* magnesium titanium trioxide (MgTiO3) (P4mm, #99): DFT (PBE) theoretical energy gap 2.92 eV [experiment: MgTiO3 (geikielite, R-3): band gap 3.7 eV]
* Al13Os4 (C2/m, #12), +1.5% uniaxial strain along [100]: DFT (PBE) theoretical energy gap 0.00 eV [experiment: unstrained Al13Os4 (C2/m): band gap 0 eV (a metal, no gap)]